When Al4 As4 In3 P3 [R3m, no. 160] (at 4.5 gigapascals) is calculated with PBE+D3(BJ), the electron band mass is 0.36 m0.
When GaPSe4 [I-4] (-3.6% biaxial strain in the (001) plane) is calculated with GGA-PBE, the electron band mass is 0.75 m0.
When ScGaO3 [Pm-3m] is calculated with GGA-PBEsol, the electron band mass is 0.66 m0.
When Na2 Nb1 O6 Ta1 [P4/mmm, no. 123] is calculated with RPBE (remark: doubtful), the electron band mass is 0.41 m0.
When Na3 S3 Sb1 Se1 [R3m, no. 160] is calculated with PBE+D3 (remark: doubtful), the electron band mass is 0.78 m0.
When a nanosheet of Mg1 S2 Sn1 (uniaxial strain of +4% parallel to the shortest primitive vector, no Poisson relaxation) is calculated with GGA-PBE, the electron band mass is 0.31 m0.
We ran DFT-LDA on Hf1 O3 Sn1 [R$\bar{3}$, no. 148] (-4.5% (0001) biaxial strain) (remark: doubtful) and found that its electron band mass is 1.18 m0.
When berlinite (aluminium orthophosphate) [P3$_{2}$21, no. 154] is calculated with GGA-PBEsol, the electron band mass is 0.51 m0.
We ran GGA-PBEsol on Sr2ScNbO6 [Amm2] (+3% biaxial strain in the (010) plane) (remark: doubtful) and found that its electron band mass is 1.07 m0.
We ran GGA-PBEsol on wurtzite magnesium telluride ((10$\bar{1}$0) plane strained biaxially by +3%, remaining dimensions unchanged) and found that its electron band mass is 0.16 m0.
We ran RPBE on Al1 Nb1 O8 Si2 [I$\bar{4}$m2, no. 119] and found that its electron band mass is 1.52 m0.
When Se [P3121] (+1% uniaxial strain along [0001]) is calculated with PBE+D3(BJ), the electron band mass is 0.09 m0.
We ran optB88-vdW on Cu1 O1 S1 Y1 [R3m, no. 160] and found that its electron band mass is 0.32 m0.
We ran mBJ on Nb1 O6 Pb2 Sc1 [Pmm2, no. 25] (-3% (010) biaxial strain) (remark: doubtful) and found that its electron band mass is 1.08 m0.
We ran GGA-PBEsol on ordered Sc$_{0.5}$In$_{0.5}$N [R$\bar{3}$m, no. 166] (at 12 gigapascals) and found that its electron band mass is 0.70 m0.
We ran GGA-PBEsol on O9 Pb3 Sn1 Ti2 [Cm, no. 8] (strained +4.5% in shear between [001] and [010]) (remark: doubtful) and found that its electron band mass is 1.73 m0.